First-principles data

[r2SCAN+rVV10] NiCu3 [P4/mmm], neutral Ni vacancy, 32-atom cell: DOS spin polarization near EF = -20.21 %, total spin magnetic moment of the cell = 1.57 Bohr magnetons, largest atomic spin magnetic moment = 0.516 Bohr magnetons